Computed values

crystal	space group	case	functional	remark	⁶⁷Zn Fermi contact parameter a [MHz]	b(⁶⁷Zn) (hyperfine convention A∥ = a + 2b) [MHz]
wurtzite ZnO	P63mc	N on O's site, charge 0, spin 1/2, about Cs symmetry, nucleus: Zn with 1 N at 1.96 Å and 3 O at 1.97 to 1.99 Å, 1.96 Å from the atom with the most spin	DD-PBE0 on HSE06 geometries	its structure isn't quite that of the measured centre; the isotropic part lacks core polarization	-14.6	4.22